Q: What does r2SCAN+rVV10 give for the reaction Mg-O + H2O → Mg-OH + H-O of one molecule with one Mg-O bond in a-MgAl2O4 (at one 2.2 Å bond picked as typical, with the attacked Mg bonded to 5 O, and the leaving O to 2 Al and 2 Mg at angles of 90°, 95° and 106° to the bond, in the product) (remark: a learned potential made the glass; other bonds change too)?
A: The distance from the attacked Mg to the leaving O is 3.21 Å, the distance from the attacked Mg to the molecule's O is 2.13 Å, the distance from the molecule's O to the transferred H is 3.70 Å and the distance from the leaving O to the transferred H is 0.98 Å.

Task: estimate the r2SCAN+rVV10 result for the reaction Mg-O + HF → Mg-F + H-O of one molecule with one Mg-O bond in a-MgSiO3 (at one 2.02 Å bond picked for a low product, with the attacked Mg bonded to 5 O, and the leaving O to 1 Si and 2 Mg at angles of 91° and 137° to the bond, at the transition state) (remark: a learned potential made the glass; other bonds change too; a higher saddle may lie on the way).
Answer: distance from the attacked Mg to the leaving O 2.38 Å, distance from the attacked Mg to the molecule's F 2.02 Å, distance from the molecule's F to the transferred H 1.03 Å and distance from the leaving O to the transferred H 1.46 Å